Computed values

When the product complex of the gas-phase ligand exchange Sn(N(CH3)2)4 + AlH3 → SnH(N(CH3)2)3 + AlH2(N(CH3)2) (spin-zero state) is calculated with ωB97M-V//ωB97X-D3(BJ) (remark: not checked against measurements), the enthalpy change from the free reactants at 298 K is -241.8 kJ/mol.
We ran r²SCAN + a Boltzmann size-effect model on Os2Al3 (I4/mmm) ((001) top surface, current along [100], single crystal with fully diffuse surfaces) (remark: not checked against measurements; its bulk resistivity comes from a calculation that missed its lab check) and found that its 295 K resistivity of a 5 nm-thick film is 13.0 μΩ-cm, its 295 K resistivity of a 10 nm-thick film is 11.5 μΩ-cm and its 295 K resistivity of a 20 nm-thick film is 10.7 μΩ-cm.
We ran r²SCAN-D4/SMD//B3LYP-D4 on HF2⁻-induced Si–O bond scission in Si(CH3)2F–OSiH3 (low-k OSG cluster model) in aqueous solution (with 3 extra explicit water molecules and 1 M etchant, via an associative route) (remark: this method missed its lab check) and found that its Gibbs free energy of activation ΔG‡ at 25 °C for the greatest climb from the reactants or any previously reached minimum is 57.4 kJ/mol and its log10 of the Eyring rate constant per bond (s⁻¹) at 25 °C and 1 M etchant is 2.7.
When the step in which adsorbed RuO(CH3)F3 and adsorbed H react to give adsorbed RuOF3 and adsorbed CH4 on Ru(0001) is calculated with harmonic transition-state theory on RPBE//rev-vdW-DF2 (remark: a much lower path may exist; the saddle is mainly another motion than the bond's breaking), the log10 of the forward rate coefficient in s⁻¹ per surface site at 200 °C, for unit coverages of the reactants is 0.2, the log10 of the forward rate coefficient in s⁻¹ per surface site at 300 °C, for unit coverages of the reactants is 2.5, the log10 of the forward rate coefficient in s⁻¹ per surface site at 400 °C, for unit coverages of the reactants is 4.1 and the log10 of the reverse rate constant in s⁻¹ at 300 °C, per site at unit coverages is -5.2.
When (diisopropylamino)silane adsorbed on methylated a-SiO2 representing SiOCH, with surface densities of 2.8 nm⁻² for Si-CH3 and 1.4 nm⁻² for OH (surface cell area 1.45 nm²) is calculated with transition-state theory on ωB97M-V//r²SCAN+rVV10 (remark: not checked against measurements; one patch of a glass that a learned potential made; the slab may have a lower form), the activation energy of non-dissociative desorption at 250 °C (Arrhenius) is 0.70 eV, the decadic logarithm of the molecular desorption rate constant in s⁻¹ at 150 °C is 10.4, the decadic logarithm of the molecular desorption rate constant in s⁻¹ at 250 °C is 12.0 and the decadic logarithm of the molecular desorption rate constant in s⁻¹ at 350 °C is 13.1.
We ran r²SCAN+rVV10 on an initially bare α-Al2O3(0001) slab carrying 10.2 adsorbed HBr per nm² (1.37 nm² supercell) (remark: a rebuilt layer, which a real surface needn't reach) and found that its mean net atomic charge (Bader) before modification, surface Al that gains 1 added Br neighbors is 2.58 e, its mean Bader charge of surface Al bonded to 1 added Br, after modification is 2.56 e, its average backbond length to O before the modification for surface Al bound to 1 of the added Br (intact backbonds only) is 1.864 Å and its post-modification average Al–O back-bond distance (unbroken bonds) at surface Al sites with 1 added Br is 1.873 Å.
When gaseous InH(OMe) (name: hydrido(methoxo)indium) is calculated with PBE0-D3(BJ)//ωB97X-D3(BJ) (remark: not checked against measurements), the ionization energy without geometry relaxation is 7.92 eV, the adiabatic ionisation energy is 7.01 eV, the electron affinity at the fixed neutral geometry is 1.28 eV, the AEA is 1.76 eV and the vertical detachment energy (VDE) of the anion is 2.05 eV.
When an In atom (bonded to 5 O at 2.10 to 2.25 Å) in amorphous InGaZnO4 of low density (5.24 g/cm³) (defect-free, quenched sample 1) is calculated with HSE06 on r²SCAN geometries (remark: such values missed their lab check, which had only other elements; a learned potential made the glass), the ¹¹⁵In quadrupole coupling C_Q (eQV_zz/h) is 242 MHz.